Crystal	Symmetry	Case	Theory	Remark	E_surf [J/m2]
Ni-Cu compound NiCu8	I4/mmm	(001)-oriented surface, 5.3 Å slab	DFT-HSE06	doubtful: it includes the strain energy of another functional's geometry	1.51